Q: What does HSE06 on r²SCAN geometries give for an O atom (neighbours Zn at 1.95 Å (which has 4 O), In at 2.18 Å (5 O), In at 2.20 Å (4 O), In at 2.20 Å (5 O); 2.47 Å from the defect) at interstitial H (charge -1; as H on metal; nearest metals In at 1.9 Å, In at 2.0 Å, Zn at 2.5 Å, In at 3.0 Å and In at 3.6 Å) in amorphous In-Ga-Zn oxide (In:Ga:Zn = 10:1:1) (remark: such values missed their lab check; a learned potential made the glass; usually not the lowest form at this charge)?
A: The ¹⁷O QCC (C_Q) is -0.86 MHz and the η (EFG) is 0.88.

Task: estimate the DD-RSH-CAM result for a gold atom occupying a hafnium lattice site (AuHf) in hafnium orthosilicate (I41/amd, No. 141).
Answer: emission FWHM at 300 K for electron capture in charge state -1 0.83 eV

Q: What does rev-vdW-DF2 give for a 2-atom Ti cluster on hydroxylated monoclinic HfO2(-111), with 2.3 terminal OH and 2.3 bridging OH per nm² (best structure found, including reacted configurations) (remark: the same calculation in r2SCAN+rVV10 missed its lab check; may include a change of the surface itself; it reacts with the surface, and a lower structure may well be missing)?
A: The Eb/n relative to isolated adatoms (positive = attractive) is 0.98 eV.

Q: What does HSE06 ΔSCF on r²SCAN+rVV10 geometries give for an F atom (bonded to Si of the surface; F-surface Si 1.65 Å) of reacted SF6 (split into F4S (with no bond to the surface) and 2 × F (on Si)) on Si0.5Ge0.5(100) with all dimers as OH–Si–Ge–H, alternating in orientation along the row (adsorption density 0.82 nm⁻²) (remark: not checked against measurements; one random arrangement of the alloy; other products may be lower)?
A: The EB(F 1s) − EB(F 1s, F bonded to S in SF6 gas) is -4.79 eV.

Task: estimate the r²SCAN on HSE06 geometries result for an oxygen atom occupying a nitrogen lattice site next to a magnesium atom occupying a boron lattice site (ON–MgB) in h-boron nitride (at the measured lattice, charge -1, spin 1/2, about Cs symmetry, nucleus: N with 3 B at 1.44 to 1.51 Å and 1 Mg at 2.29 Å, 1.51 Å from the atom with the most spin).
Answer: site spin magnetisation (Voronoi-cell integration) 0.043 electrons

Task: estimate the harmonic transition-state theory on RPBE//rev-vdW-DF2 result for CH3CH(CH2)CH3 ligand loss, Al(CH3CH(CH2)CH3)2(C5H5)(ads) → Al(CH3CH(CH2)CH3)(C5H5)(ads) + CH3CH(CH2)CH3(ads), on the Al-terminated NiAl(100) surface.
Answer: log10 of the probability of reaction per surface impingement from the gas at 300 °C -8.4

Task: estimate the rev-vdW-DF2//r²SCAN+rVV10 result for the etch step (*CH2)(*O)2SiF + HF(g) + NH3(g) → (*CH2)(*O)SiF2 + *OH + NH3(g) (HF breaking the Si-O back bond, with NH3 as the proton's relay; CH2 in place of one of the site's O neighbours) on (101) surface of α-cristobalite SiO2 with a single-silanol density of 4.9 nm⁻² (1.63 nm² slab model) (remark: not checked against measurements; a proton is already shared or passed in the adsorbed state).
Answer: ΔE_ads of the co-adsorbed reactant pair (negative if favorable) -1.79 eV

Task: estimate the harmonic transition-state theory on r²SCAN+rVV10//rev-vdW-DF2 result for the reaction Ru(tmm)(CO)3* → Ru(CH2C(CH)CH2)(CO)3* + H* on Ru(10-15) precovered with 8.9 NH per nm² (1.69 nm² cell, tmm: trimethylenemethane) (remark: the same calculation in rev-vdW-DF2 missed its lab check on clean surfaces' barriers; may be too fast, as any rise to the separated fragments isn't counted).
Answer: log10(kf/s⁻¹) at 200 °C 2.3, log10(kf/s⁻¹) at 300 °C 4.2, log10(kf/s⁻¹) at 400 °C 5.5 and decadic logarithm of the reactive sticking coefficient at 300 °C in the absence of blocking by the layer 0.0